optB88-vdW//rev-vdW-DF2 run on reaction Hf(N(CH3)2)(Cp)* → Hf(Cp)* + N(CH3)2* on Hf/N-terminated HfN(100) (remark: this method puts whole depositions too far uphill) finished: reaction energy (each species adsorbed separately) = 1.13 eV
ωB97M-V//ωB97X-D3(BJ) run on gas-phase dissociation Pt(CO)3(NMe3)⁺ → Pt(CO)3⁺ + NMe3 (remark: not checked against measurements) finished: dissociation energy at 0 K = 1.59 eV
rev-vdW-DF2 run on atomic I adsorbed on Ru(0001) precovered with 2.9 tmm per nm², 1.02 nm² cell, tmm: trimethylenemethane finished: shortest bond from adsorbate I to surface Ru = 2.78 Å
r²SCAN run on interstitial H near the nitrided SiO₂/4H-SiC(112̄0) interface, 2.3 Å from interface 1 in a-SiO₂, bonded to 1 N for q = +1 and to 1 Si for q = -1 (remark: one site in one model; one charge is only metastable; its depth differs with its charge; the same calculation in HSE06 missed its lab check) finished: transition level above valence band of 4H-SiC (+1/0) = 3.40 eV
ωB97M-V/SMD//B3LYP-D4 run on splitting of the silicon model compound SiH₂(SiH₃)-SiH₃ at the Si-Si bond by the F⁻ anion in water, no further explicit waters, etchant at 1 mol/L, associative path (remark: this method missed its lab check; the change with temperature is unreliable; rough, as its top isn't a saddle; with so few waters the barrier may be far off) finished: Gibbs energy barrier at 80 °C (largest rise from the reactants or any minimum reached first) = 51.1 kJ/mol, log10 of the Eyring rate per bond in s⁻¹ (80 °C, 1 mol/L of etchant) = 5.3
r2SCAN on HSE06 geometries run on alpha-Al₂O₃, C_O–Ca_Al center, charge -1, spin 1, about C1 symmetry, nucleus: O with 4 Al at 1.85 to 1.97 Å, 2.66 Å from the atom with the most spin finished: quadrupole coupling eQVzz/h of ¹⁷O = 2.04 MHz, net spin on the atom (in its Voronoi cell) = 0.047 electrons
HSE06-D3(BJ)//r2SCAN+rVV10 run on Si₀.₅Ge₀.₅(100)-(2×1) slab with every dimer atom bonded to a single F, etch step F(g) → F (on the site's own Si), with the surface's Si-Si parted (the first reaction of F• near the Si-Ge dimer bond of (*GeF)(*Si)2SiF), before the step the site Si has bonds of 1.59 (to F), 2.35 and 2.36 (to Si) and 2.47 Å (to Ge), 1.22 nm² slab cell (remark: not checked against measurements; its electronic state is in doubt; one random arrangement of the alloy) finished: reaction energy (from the separated reactants to the product) = -3.38 eV
HSE06-D3(BJ)//r2SCAN+rVV10 with a ωB97M-V cluster correction run on F-Si(100) surface (2×1, 1 F on each dimer atom), etch step Br2(g) → Br (on a further Si) + Br (on a further Si), with the surface's Si-Si parted (the first reaction of Br2 near the Si-Si back bond of (*Si)SiF3; once the site has reacted with 2 F2), 1.18 nm² slab model (remark: not checked against measurements) finished: adsorption energy before reaction (negative if bound) = -0.25 eV, reaction energy (from the separated reactants to the product) = -2.88 eV
HSE06 run on rutile GeO₂ in P4₂/mnm, No. 136, Co_Ge center, charge 0, spin 1/2, about D2h symmetry, nucleus: O with 3 Ge at 1.87 to 1.91 Å, 3.35 Å from the atom with the most spin, mean of 4 alike finished: isotropic ¹⁷O hyperfine coupling a = -0.27 MHz, axial ¹⁷O hyperfine coupling b (A∥ = a + 2b) = -0.42 MHz, quadrupole coupling eQVzz/h of ¹⁷O = 8.06 MHz, field-gradient asymmetry η = 0.08, net spin on the atom (in its Voronoi cell) = 0.000 electrons
r2SCAN+rVV10 run on Ce-doped tetragonal ZrO₂ (P42/nmc, 12.5% cation substitution) with dopants sequentially filling adjacent cation planes perpendicular to the a axis of the polar phase, supercell of Zr₂₈Ce₄O₆₄, σij = 0 for all components finished: density = 6.251 g/cm³, effective polar phonon frequency = 206 cm-1
rev-vdW-DF2 run on atomic F adsorbed on Al/Rh-terminated RhAl(110) precovered with 3.0 Cl per nm², 1.01 nm² cell finished: net Bader charge on the adsorbate = -0.86 e, work function change on adsorption = 0.18 eV, highest harmonic wavenumber of the adsorbate = 529 cm-1
r²SCAN run on AlTi in P4/mmm, No. 123, Ar trapped at a vacancy of Ti, Ar coordination: 4 Ti + 8 Al (remark: run without spin, though r2SCAN would give the crystal moments; rough, from a coarse k-mesh) finished: relaxation volume = 11.2 Å³
r2SCAN ΔSCF run on 2H-MoS2 in P63/mmc, Re on Mo's site next to Se on S's site, 2H polytype, at the measured lattice, charge -1, atom: Se with 2 Mo at 2.52 to 2.56 Å, 1 Re at 2.54 Å and 7 S at 3.01 to 3.23 Å, part of the defect (remark: such values missed their lab check, which had only other elements) finished: core-level Se 3d binding-energy shift (relative to Se on S's site at charge 0) = -0.45 eV, initial-state part of the Se 3d shift (relative to Se on S's site at charge 0) = -0.34 eV, final-state (screening) part of the Se 3d shift (relative to Se on S's site at charge 0) = -0.11 eV
HSE06 run on beta-Ga₂O₃, Mg_Ga–Sn_Ga center, charge +1, spin 1/2, on the Ga site with 6 O at a mean 2.00 Å and the Ga site with 6 O at a mean 2.00 Å, about C1 symmetry, nucleus: O with 3 Ga at 1.84 to 1.96 Å, 3.03 Å from the atom with the most spin finished: principal ¹⁷O hyperfine value (smallest in size) = -0.01 MHz, principal ¹⁷O hyperfine value (middle in size) = 0.10 MHz, principal ¹⁷O hyperfine value (largest in size) = -12.6 MHz, core-polarization part of the isotropic ¹⁷O hyperfine coupling = 3.32 MHz
r2SCAN molecular dynamics run on a-SiO₂ bearing 4.1 Si–CH₃ groups per nm², one impact of a neutral 25 eV H atom, θ = 0°, aim point 0.1 Å from the topmost Si atom, impact parameters 1.28 Å to H at 1.7 Å above the top and 1.40 Å to C at 0.8 Å above the top, T = 0 K (remark: not checked against measurements; the pseudopotentials make the closest collision's repulsion too low; one trajectory, not a mean; a learned potential made the glass) finished: number of the slab's bonds left broken = 0.00
rev-vdW-DF2 run on SiH₃* ⟶ SiH₂* + H* on a 15.3 nm⁻² Si-precovered, Si-terminated IrSi(011) surface (b < a < c), lateral cell area: 1.57 nm² (remark: this method missed its lab check on clean surfaces' barriers; the surface itself rearranges; the layer is metastable) finished: reverse activation barrier from the separately adsorbed products = 1.47 eV
PBEsol run on bare Ge(100), with buckled dimers (p(2×2)), band of the C-C stretch of CH3 bonded to C (mixed with the rock of CH3 bonded to N; the highest in wavenumber of 3 such; one mode per cell) at the reacting site after the step Hf(NEtMe)4 → Hf(NEtMe)3* + NEtMe*, 1.3 nm² cell (remark: another conformer than in r2SCAN+rVV10; the product may have lower forms) finished: mean length of the stretching bonds = 1.509 Å
r²SCAN run on amorphous mixed oxide of indium, gallium and zinc in the atomic proportions 3:2:1, O atom (neighbours In at 2.09 Å (which has 4 O), In at 2.10 Å (5 O), In at 2.14 Å (6 O); 2.94 Å from the defect) at an O vacancy with one H 3.3 Å away (charge 0; as H on metal; the missing O was bonded to 1 Ga and 3 Zn; the metals nearest to the vacant site are Ga at 1.7 Å, In at 1.9 Å, Zn at 2.2 Å, Ga at 3.3 Å and In at 3.8 Å) (remark: a learned potential made the glass; this form is never the stable one in HSE06) finished: net s spin on the atom (in its PAW sphere) = 0.007 electrons, net p spin on the atom (in its PAW sphere) = 0.063 electrons
DD-r2SCAN run on zinc blende GaP, Hg_Ga center, most stable geometry for each charge state (remark: not checked against measurements) finished: lowest principal value of the elastic dipole (positive if it expands the crystal) (charge 0) = 0.2 eV, middle principal value of the elastic dipole (positive if it expands the crystal) (charge 0) = 7.1 eV, highest principal value of the elastic dipole (positive if it expands the crystal) (charge 0) = 7.1 eV
r²SCAN run on CdTe (F-43m) with Cl replacing 6.25% of the Te atoms (9.0×10²⁰ cm⁻³), periodically arranged neutral impurities, cell dimensions from r2SCAN+rVV10 for the undoped crystal, no spin-orbit interaction (remark: the same calculation in HSE06 missed its lab check) finished: theoretical change in the band gap (undoped host with as many electrons in jellium) = -0.020 eV
HSE06 (relaxed in HSE06) + transition-state theory with r2SCAN prefactors run on H-occupied O vacancy in amorphous In-Al oxide with In:Al = 2:1, averaged over sites (remark: a learned potential made the glass; not checked against measurements) finished: log10 of the lowest-barrier hop's rate per second (charge +1, from H on metal to a hydroxyl, at 100 °C) = -0.3, log10 of the lowest-barrier hop's rate per second (charge +1, from H on metal to a hydroxyl, at 250 °C) = 3.5, log10 of the lowest-barrier hop's rate per second (charge +1, from H on metal to a hydroxyl, at 400 °C) = 5.7
PBEsol on r2SCAN+rVV10 geometries run on a shorted capacitor of wurtzite Al0.67Sc0.33N (0001) on Pt(111) and under Au(111), 8 cation planes thick, ordered alloy with zigzag chains of the rarer cation, fcc Pt and fcc Au strained to fit the film, abrupt single-domain model, polarized away from the top interface (remark: the same calculation in HSE06 missed its lab check) finished: electron barrier (interface that the polarization points away from) = 1.94 eV, electron barrier (interface that the polarization points toward) = 1.78 eV, hole barrier (interface that the polarization points away from) = 0.82 eV, hole barrier (interface that the polarization points toward) = 0.98 eV
RPBE//r2SCAN+rVV10 run on adsorbate-free Pt(111), reaction N2H4 → NHNH2* + H* (dissociative adsorption), lateral cell area of 1.07 nm² (remark: not checked against measurements; its electronic state is in doubt) finished: adsorption energy before reaction (negative if bound) = -0.74 eV, reaction energy (from the separated reactants to the product) = -0.17 eV, reaction energy (from the separated reactants to the product, at the best site found) = -0.18 eV
r²SCAN run on amorphous In-Ga-Zn oxide (In:Ga:Zn = 1:3:6), O atom (bonded to 1 In, 1 Ga and 1 Zn; 3.47 Å from the defect) at an O vacancy (charge +2; the missing O was bonded to 1 In and 3 Zn; nearest metals Zn at 2.2 Å, Zn at 2.2 Å, Zn at 2.3 Å, In at 2.4 Å and Zn at 3.0 Å) (remark: not checked against measurements; a learned potential made the glass; includes a lasting rearrangement of the glass; without the cell's charged background, about 0.2 eV higher per unit of positive charge; with the core hole its sign may differ) finished: initial-state O 1s binding-energy shift (relative to its element's mean in the defect-free film) = -0.29 eV, initial-state O 1s binding-energy shift (relative to the same atom without the defect) = 0.02 eV
r2SCAN+rVV10 run on substrate-free film of 6 cation layers cut parallel to (0001) from a wurtzite-type GaN crystal (P63mc), 2×2 supercell, 4 F⁻ adsorbed on the positive surface and as many H⁺ on the negative surface per 35 Å² cell (remark: not checked against measurements; unsure, as the film's gap is nearly or fully closed in r2SCAN+rVV10; rough) finished: energy of a triplet state above the singlet = 1.4 eV
r2SCAN+rVV10 run on isolated (0001)-oriented La₂O₃ film with 6 cation layers, taken from the hexagonal P-3m1 structure, (hkl) relative to a 3.9 Å × 3.9 Å × 6.1 Å cell, 2 × 2 in-plane supercell, adsorbate-free, 1 Sc on La sites per 53 Å² cell, dopants in the slab's central layers (remark: not checked against measurements) finished: solution energy (taking up bixbyite Sc2O3 and giving off hexagonal La2O3) = 1.035 eV per Sc, magnitude of the change on doping in the vacuum-level step = 0.46 eV
B3LYP-D4/C-PCM with 12 explicit outer waters run on Au(C₃H₂O₄)(OH)²⁻ (aq), linear, singlet, ligand bound by 1 carboxyl O; ligand, in any protonation state: malonate finished: mean bond length from Au to the ligand's carboxyl O = 2.050 Å, mean bond length from Au to hydroxide = 2.023 Å, number of hydrogen bonds donated to the outer waters = 0.00, number of hydrogen bonds accepted from the outer waters = 10
r²SCAN run on amorphous ternary oxide containing indium and gallium in a mole ratio of 3 to 1, Ga atom (bonded to 4 O; 3.95 Å from the defect) at interstitial H (charge +1; as a hydroxyl; nearest metals Ga at 2.4 Å, In at 2.6 Å, In at 2.7 Å, In at 3.4 Å and In at 3.6 Å) (remark: such values missed their lab check; a learned potential made the glass; the sign means little, as η is near 1) finished: quadrupole coupling C_Q of ⁷¹Ga = -19.1 MHz, field-gradient asymmetry η = 0.97
HSE06-D3(BJ)//r2SCAN+rVV10 run on m-HfO₂(1̄11) fluorinated to 18.3 F per nm², ligand transfer F* + AlCl(CH3)2 → CH3* + AlFCl(CH3), which hands CH3 to a top Hf atom (originally bonded to 5 F and 3 O; already with 1 CH3 in place of as many F), A = 1.31 nm² per surface cell (remark: r2SCAN+rVV10 missed its lab check on barriers; a higher saddle may lie on the way; a lower path may exist; a surface atom is also pulled from its site; the barrier may be largely the molecule's release from another site; the starting surface has a lower form; the surface is metastable, as it has a lower form) finished: transition-state energy (relative to the separated reactants) = -0.26 eV
ωB97M-V/SMD//B3LYP-D4 with no outer waters run on aqueous [Hf(C2H3O2)(OH)2(H2O)4]⁺, distorted dodecahedral, singlet, ligand bound by 2 carboxyl O; ligand, in any protonation state: acetate finished: lowest Wiberg bond order from Hf to the ligand's carboxyl O = 0.31, highest Wiberg bond order from Hf to the ligand's carboxyl O = 0.36, lowest Wiberg bond order from Hf to hydroxide = 0.81, highest Wiberg bond order from Hf to hydroxide = 0.83, lowest Wiberg bond order from Hf to water = 0.29, highest Wiberg bond order from Hf to water = 0.34
DD-r2SCAN run on c-In₂O₃, Mg_In–V_In center, In sites with 6 O ligands, mean bond length 2.18 Å, and 6 O ligands, mean bond length 2.19 Å, net spin moment 0 μB when the charge is -2 and 1 μB when it is -3, metastable geometry at charge -2 (remark: one charge is never the lowest (negative U); the pair isn't bound at some charges) finished: transition level above valence band (-2/-3) = 2.51 eV, transition level below conduction band (-2/-3) = 1.01 eV
r2SCAN molecular dynamics run on a-InGaZnO₄ dosed with 6.0 HCl per nm², starting from the bare surface, recoil ejection of GaCl from the surface, kick along the outward normal to the group GaCl as a whole with ligands that it shared with its neighbours, which has 4 Ga-O and 1 Cl-Zn bonds to the surface and whose Ga lies 3.52 Å below the highest atom, 1.16 nm² cell at 0 K, one trajectory after a recoil of 14.28 eV, the departing fragment being the kicked atoms with any ligands that hung on them, less any that have broken away (remark: may be off, as the trajectory didn't conserve energy well; a learned potential made the glass) finished: kinetic energy of the departing fragment along the normal (at 10.3 fs) = 12.96 eV, kinetic energy of the departing fragment along the normal (at 20.8 fs) = 10.69 eV, kinetic energy of the departing fragment along the normal (at 32.8 fs) = 8.12 eV, kinetic energy of the departing fragment along the normal (at 47.8 fs) = 5.50 eV, kinetic energy of the departing fragment along the normal (at 64.3 fs) = 4.08 eV, kinetic energy of the departing fragment along the normal (at 83.8 fs) = 3.16 eV